GdPtCu3Zn (P-6m2) by r2SCAN → largest atomic moment 7.07 μB, magnetisation 0.00 T, size of the spin polarisation at Fermi level 0.0 %, lead of parallel spins over the best other order -2 meV per magnetic atom